{"compound": "monoclinic Ta4C2Se2TeS", "space_group": "Cm, No. 8", "method": "DFT-LDA", "remark": "doubtful: it includes the strain energy of another functional's geometry", "E_f [eV atom⁻¹]": -0.8}
{"compound": "orthorhombic Zr4C3O", "space_group": "Cmmm, No. 65", "system": "lattice parameters set to Ti4C3O values", "method": "DFT (PBEsol)", "intrinsic resistivity at 300 K [μΩ·cm]": 9}
{"compound": "hexagonal Sc2Ni2Te", "space_group": "P-6m2, No. 187", "method": "PET-OMat-S (machine-learned potential)", "bulk modulus K [GPa]": 85}
{"compound": "MgHfPd2", "space_group": "Fm-3m", "method": "DFT-LDA", "electronic DOS in a window of about ±0.2 eV centered on the Fermi energy [states/eV per atom]": 0.590, "⟨vF⟩ [10⁵ m/s]": 6.070}